crystal & symmetry & system & theory & calculated largest spacing between adjacent energy levels near the Fermi level [eV] & calculated energy gap between occupied and unoccupied states [eV] & total spin moment m$_s$ of the cell [Bohr magnetons] & max. atomic spin moment m$_s$ [Bohr magnetons] \\
\hline
NaKCl$_2$ & No. 123 & Se on the Cl site (Se$_\text{Cl}$) (next to 2 K and 4 Na), 1/16 substitution & HSE06@PBE & 2.973 & 1.690 & 1 & 0.363 \\